{"compound": "YPt5Ge", "space_group": "#123", "method": "r2SCAN", "unscreened free-carrier plasma energy ħω_p [eV]": 4.39, "lowest of the three principal unscreened plasma energies [eV]": 3.55, "position of the lowest plasmon resonance [eV]": 13.04, "solar absorptance of an opaque sample [%]": 44, "fraction of daylight transmitted by a 10-nm-thick film [%]": 13, "width of the hyperbolic region [eV]": 0.00}
{"compound": "CrNi14Sb", "space_group": "#123", "method": "r2SCAN", "total magnetic moment per atom [Bohr magnetons per atom]": 0.3}
{"compound": "La4YN5", "space_group": "#79", "method": "r2SCAN", "E(VB) − E(VB−1) [eV]": 0.00}
{"compound": "Na2BaCeCl8", "space_group": "#10", "method": "r2SCAN+rVV10", "Ce–Cl nearest-neighbor distance [Å]": 2.71, "Na–Cl nearest-neighbor distance [Å]": 2.81, "Ba–Cl nearest-neighbor distance [Å]": 3.05}
{"compound": "Nb6Ru5Pt", "space_group": "C2/m", "method": "r2SCAN", "L*": 83, "CIELAB a* (+ red, − green)": 0.00, "CIELAB b* (+ yellow, − blue)": 1, "C*ab": 1}
{"compound": "BaSr2SnS4", "space_group": "#74", "method": "r2SCAN+rVV10", "C44 [GPa]": 20.0, "C55 [GPa]": 19.7, "C66 [GPa]": 52.1}
{"compound": "MgNiPt4Ga2", "space_group": "#123", "method": "r2SCAN", "Ni-3d N(EF) per eV per Ni atom": 0.52, "Pt-5d N(EF) per eV per Pt atom": 0.18, "Ga-4s N(EF) per eV per Ga atom": 0.017, "Ga-4p N(EF) per eV per Ga atom": 0.13}
{"compound": "SrY2GeN4", "space_group": "#63", "method": "r2SCAN", "electric field gradient (EFG) Vzz at germanium nuclei [×10²¹ V/m²]": -12.1, "η of the EFG at Ge": 0.28, "magnitude of CQ(Ge) [MHz]": 57.2, "highest pure quadrupole resonance frequency of germanium [MHz]": 9.47}
{"compound": "Mg8B5N10I", "space_group": "#74", "method": "r2SCAN", "C11 [GPa]": 200, "C12 [GPa]": 55.0, "C13 [GPa]": 59.2, "C22 [GPa]": 108, "C23 [GPa]": 46.2, "C33 [GPa]": 129}
{"compound": "Y2Pd9Zn", "space_group": "#123", "method": "r2SCAN", "ε2^inter(0.5 eV)": 82, "ε2^inter(0.75 eV)": 38, "ε2^inter(1 eV)": 22, "ε2^inter(1.25 eV)": 15, "ε2^inter(1.5 eV)": 16, "ε2^inter(2 eV)": 16}
{"compound": "Sr2IrO4", "space_group": "I41/acd", "method": "r2SCAN", "mean Ir spin magnetic moment including the spin polarization it induces [Bohr magnetons]": 0.97}
{"compound": "V2CrGe", "space_group": "#131", "method": "r2SCAN", "C11 [GPa]": 299, "C12 [GPa]": 94.7, "C13 [GPa]": 66.1, "C33 [GPa]": 380, "C44 [GPa]": 102, "C66 [GPa]": 101}
{"compound": "Pd3BiSb", "space_group": "#12", "method": "r2SCAN", "ε2^inter(0.5 eV)": 96, "ε2^inter(0.75 eV)": 58, "ε2^inter(1 eV)": 40, "ε2^inter(1.25 eV)": 29, "ε2^inter(1.5 eV)": 22, "ε2^inter(2 eV)": 16}
{"compound": "Sc4CoNi2Zn", "space_group": "R-3m", "method": "r2SCAN", "atomic volume [A^3/atom]": 16}
{"compound": "VMnCo4Si2", "space_group": "R-3m", "method": "r2SCAN", "absorption cross section per unit volume of a small sphere in water from 400 to 700 nm [μm²/μm³]": 6.5, "absorption cross section per unit volume of a small sphere in water from 700 to 1350 nm [μm²/μm³]": 3.5}
{"compound": "V5S8", "space_group": "C2/m", "method": "HSE06", "computed energy gap [eV]": 1.1}
{"compound": "CoRh2Ir", "space_group": "#139", "method": "r2SCAN", "Co-3d N(EF) per eV per Co atom": 1.17, "Rh-4d N(EF) per eV per Rh atom": 0.74, "Ir-5d N(EF) per eV per Ir atom": 0.62}
{"compound": "BaSn3S4", "space_group": "#6", "method": "r2SCAN+rVV10", "enthalpy of formation [eV per atom]": -1.0}
{"compound": "Y3Pd2Al4", "space_group": "#12", "method": "r2SCAN", "wavelength of the dip in R(λ) [nm]": 410, "reflectivity at the dip [%]": 40}
{"compound": "C16H12Cu2HgI4N2S", "space_group": "#15", "method": "r2SCAN+rVV10 shifted to the HSE06 gap", "computed offset of the absorption onset above the band gap [eV]": 0.13, "direct absorption onset at α = 10 μm⁻¹ [eV]": 3.05, "direct-transition absorption coefficient α(589 nm) [per μm]": 0.00, "theoretical maximum power conversion efficiency of a 0.5 μm thick solar cell from direct absorption [%]": 11.2}
{"compound": "Na2AgRhO4", "space_group": "#10", "method": "HSE06", "magnitude of the largest Rh magnetic moment within atomic spheres [Bohr magnetons]": 0.46, "magnitude of the largest Ag magnetic moment within atomic spheres [Bohr magnetons]": 0.34, "magnitude of the largest O magnetic moment within atomic spheres [Bohr magnetons]": 0.21}
{"compound": "Sc6ZnGa5", "space_group": "#65", "method": "r2SCAN", "electric field gradient (EFG) Vzz at zinc nuclei [×10²¹ V/m²]": -0.08, "η of the EFG at Zn": 0.74, "magnitude of CQ(Zn) [MHz]": 0.246, "highest pure quadrupole resonance frequency of zinc [MHz]": 0.068}
{"compound": "YFe3Co2", "space_group": "P6/mmm", "method": "r2SCAN", "L*": 80, "CIELAB a* (+ red, − green)": 0.00, "CIELAB b* (+ yellow, − blue)": 0.00, "C*ab": 0.00}
{"compound": "Cs2IrAgH6", "space_group": "#164", "method": "r2SCAN", "atomic volume [A^3/atom]": 18}
{"compound": "Ni2PtGe", "space_group": "#140", "method": "r2SCAN", "intensity reflection coefficient at 450 nm [%]": 56, "intensity reflection coefficient at 550 nm [%]": 64, "intensity reflection coefficient at 633 nm [%]": 65, "intensity reflection coefficient at 650 nm [%]": 66}
{"compound": "AgInGeSe4", "space_group": "#82", "method": "r2SCAN + spin-orbit coupling", "valence-band split-off energy [eV]": 0.27, "VB spin splitting [meV]": 0.00, "VB spin-splitting coefficient α [eV Å]": 0.06, "magnitude of the conduction-band spin splitting [meV]": 0.00}
{"compound": "Sr2RhAuAl4", "space_group": "#38", "method": "r2SCAN", "Rh 4d PDOS per atom integrated over occupied states": 8.6, "mean energy of the filled rhodium 4d states measured from the Fermi level [eV]": -2.70, "Au 5d PDOS per atom integrated over occupied states": 9.6, "mean energy of the filled gold 5d states measured from the Fermi level [eV]": -5.78, "Al 3p PDOS per atom integrated over occupied states": 2.5, "mean energy of the filled aluminum 3p states measured from the Fermi level [eV]": -2.72}
{"compound": "Sc3Ru2PdSn3", "space_group": "#189", "method": "r2SCAN", "electric field gradient (EFG) Vzz at scandium nuclei [×10²¹ V/m²]": 2.55, "η of the EFG at Sc": 0.12, "magnitude of CQ(Sc) [MHz]": 13.6, "highest pure quadrupole resonance frequency of scandium [MHz]": 2.90, "electric field gradient (EFG) Vzz at ruthenium nuclei [×10²¹ V/m²]": 10.7, "η of the EFG at Ru": 0.00}
{"compound": "CoMnPa2O8", "space_group": "#82", "method": "r2SCAN+U", "conduction-band effective mass parallel to the ab plane [m0]": 5.4, "electron mass parallel to the c-axis [m0]": 39}
{"compound": "CaGe2Br6", "space_group": "#12", "method": "r2SCAN+rVV10", "atomic volume [A^3/atom]": 30}
{"compound": "ScPd6In", "space_group": "#123", "method": "r2SCAN", "ε2^inter(3 eV)": 14, "ε2^inter(5 eV)": 6.4}
{"compound": "Sc6In2C", "space_group": "Fm-3m", "method": "r2SCAN", "unscreened free-carrier plasma energy ħω_p [eV]": 2.13, "position of the lowest plasmon resonance [eV]": 13.67, "−Re(ε)/Im(ε) at a wavelength of 633 nm": 0.11, "solar absorptance of an opaque sample [%]": 51, "fraction of daylight transmitted by a 10-nm-thick film [%]": 34, "average interband dielectric loss factor ε″ over the 800–2500 nm band": 23}